We ran r2SCAN meta-GGA on Mn1 Pd1 Zr4 (P4/mcc) and found that its abs(C<sub>Q</sub>) for Mn is 13.1 MHz, its frequency of the uppermost Mn NQR line is 3.93 MHz, its principal component of the electric field gradient at the palladium site is -6.98 ×10²¹ V/m², its η of the EFG at Pd is 0.00, its abs(C<sub>Q</sub>) for Pd is 111 MHz and its frequency of the uppermost Pd NQR line is 33.4 MHz.
When Cl8 Li2 Sr1 Zr1 (P-1) is calculated with r2SCAN + SOC, the valence-band spin splitting is 0.00 meV, the valence-band linear Rashba/Dresselhaus spin-splitting coefficient is 0.00 eV Å, the conduction-electron spin splitting is 0.00 meV and the conduction-band spin-splitting coefficient α is 0.00 eV Å.